First-principles data

compound  system  method  remark  log10 of the uptake rate on Mo(110) over that on bare Al2O3 (150 °C)  log10 of the uptake rate on Mo(110) over that on bare Al2O3 (350 °C)
Mo(110) (bare) vs. amorphous Al2O3 (bare)  initial uptake of bis(ethylbenzene)molybdenum with no inhibitor, gas-phase precursor at a pressure of 10 Pa  transition-state theory on optB88-vdW//r2SCAN+rVV10 (no better than guessing on published processes)  r2SCAN+rVV10 missed its lab check on sticking probabilities; first steps on ideal surfaces, not a film's selectivity; one patch of a glass that a learned potential made; this approach missed its lab check on selectivity; uptake on Mo(110) may be too high; uptake on bare Al2O3 is rough  0.0  3.6